According to r2SCAN+rVV10, the (010) 180° DW in polar Pca21-phase HfO$_{2}$ (with the tetragonal pattern reversed and the polar layers in register, which is locally Pbca, strained across the polar axis by 0% along a and -1.5% along b) (remark: not checked against measurements) has a domain wall energy of -56.9 mJ/m², a coherent wall-motion barrier per step with O passing through the cation plane of 216.5 mJ/m², a change in P across the wall, with O moving through the cation plane of 134.9 μC/cm2 and an excess thickness due to the domain wall of -4 pm.
At the HSE06 on r2SCAN+rVV10 geometries level, the (010) 180° DW in polar Pca21-phase ZrO$_{2}$ (with the tetragonal pattern reversed and the polar layers in register, which is locally Pbca, strained across the polar axis by 0% along a and -1.5% along b) (remark: not checked against measurements) shows a domain wall energy of -17.7 mJ/m² and a coherent wall-motion barrier per step with O passing through the cation plane of 201.8 mJ/m².
At the r²SCAN level, the (110) 180° DW in polar Pca21-phase Hf$_{0.5}$Zr$_{0.5}$O$_{2}$ (with the tetragonal pattern kept and the polar layers shifted by half a cell, cations ordered in planes that alternate along c) (remark: not checked against measurements) shows a domain wall energy of 361.6 mJ/m², a DW motion barrier for a uniform one-step displacement of the whole wall, O confined to its cation tetrahedron of 24.9 mJ/m² and a change in polarization across the wall, with oxygen staying in its cation tetrahedron of 103.7 μC/cm2.
At the r²SCAN level, the 180° domain wall parallel to (11-20) in AlN (wurtzite, P6_3mc) (the armchair inversion boundary, at -2% biaxial strain across the polar axis) (remark: not checked against measurements) shows a domain wall energy of 313.4 mJ/m², a domain-wall motion barrier per unit wall area of 373.5 mJ/m² and a polarisation change across the domain wall of 288.5 μC/cm2.
At the r2SCAN+rVV10 level, the 180° domain wall parallel to (21-30) in InN (wurtzite, P6_3mc) (an IDB* with a kink every 2½ cells, whose step moves those kinks, at +2% biaxial strain across the polar axis) (remark: not checked against measurements; one structure has almost no gap) shows a domain wall energy of 226.1 mJ/m² and a domain-wall motion barrier per unit wall area of 105.2 mJ/m².
At the LDA on r2SCAN+rVV10 geometries level, the head-to-tail 90° domain wall on (011) in polar orthorhombic (Pca21) Hf0.75Zr0.25O2 (a twin that exchanges b and c, by the operation (a,c,b), cations ordered with one Zr in each 12-atom cell) (remark: not checked against measurements) shows a domain wall energy of 351.5 mJ/m² and a DW motion barrier for a uniform one-step displacement of the whole wall, O confined to its cation tetrahedron of 17.5 mJ/m².
At the r²SCAN level, the 180° domain wall parallel to (11-20) in ZnO (wurtzite, P6_3mc) (the armchair inversion boundary, at +3% biaxial strain across the polar axis) (remark: not checked against measurements) shows a domain wall energy of 152.5 mJ/m², a domain-wall motion barrier per unit wall area of 83.4 mJ/m² and a polarisation change across the domain wall of 144.0 μC/cm2.